Computed values

Sr3Fe2O4Br2 (space group I4/mmm), on the lattice of Sr3Fe2O4Cl2 / PBEsol+DMFT / highest long-lived on-site d-electron moment in the paramagnetic (PM) phase 3.810 μ_B / maximum equal-time d-shell moment 3.847 μ_B
Fe2PdB2 (space group P4/mbm) / PBEsol+DMFT / highest long-lived on-site d-electron moment in the paramagnetic (PM) phase 1.101 μ_B / maximum equal-time d-shell moment 2.017 μ_B / quasiparticle mass enhancement factor m*/m_b 2.563
Pb2FeNbO6 (space group Fm-3m), +1.6% uniaxial strain along [110] / PBEsol+DMFT (remark: not the ground state) / highest long-lived on-site d-electron moment in the paramagnetic (PM) phase 4.682 μ_B / maximum equal-time d-shell moment 4.712 μ_B
Co2N (space group P-31m) / PBEsol+DMFT / highest long-lived on-site d-electron moment in the paramagnetic (PM) phase 0.326 μ_B / maximum equal-time d-shell moment 1.551 μ_B / quasiparticle mass enhancement factor m*/m_b 1.698
CrGa (space group Pm-3m) / PBEsol+DMFT / highest long-lived on-site d-electron moment in the paramagnetic (PM) phase 2.823 μ_B / maximum equal-time d-shell moment 3.255 μ_B
RuFe3Al4 (space group P4/mmm) / PBEsol+DMFT / highest long-lived on-site d-electron moment in the paramagnetic (PM) phase 0.705 μ_B / maximum equal-time d-shell moment 1.780 μ_B / quasiparticle mass enhancement factor m*/m_b 1.741
Ti4Nb4Ta4CoCu3 (space group P-43m) / PBEsol+DMFT / highest long-lived on-site d-electron moment in the paramagnetic (PM) phase 0.627 μ_B / maximum equal-time d-shell moment 1.760 μ_B / quasiparticle mass enhancement factor m*/m_b 1.334
MgRu2CoC (space group P4/mmm) / PBEsol+DMFT / highest long-lived on-site d-electron moment in the paramagnetic (PM) phase 0.510 μ_B / maximum equal-time d-shell moment 1.508 μ_B / quasiparticle mass enhancement factor m*/m_b 1.556
TaCrPt6 (space group P-6m2) / PBEsol+DMFT / highest long-lived on-site d-electron moment in the paramagnetic (PM) phase 3.750 μ_B / maximum equal-time d-shell moment 3.948 μ_B
LaRuPbSi (space group P21/m), +2% uniaxial strain along [010], other dimensions held / PBEsol+DMFT / highest long-lived on-site d-electron moment in the paramagnetic (PM) phase 0.066 μ_B / maximum equal-time d-shell moment 1.455 μ_B / quasiparticle mass enhancement factor m*/m_b 1.058
NbWSe5 (space group P21/m) / PBEsol+DMFT / highest long-lived on-site d-electron moment in the paramagnetic (PM) phase 0.107 μ_B / maximum equal-time d-shell moment 1.683 μ_B / quasiparticle mass enhancement factor m*/m_b 1.074
ZrTaNb (space group P3m1) / PBEsol+DMFT / highest long-lived on-site d-electron moment in the paramagnetic (PM) phase 0.140 μ_B / maximum equal-time d-shell moment 1.746 μ_B / quasiparticle mass enhancement factor m*/m_b 1.053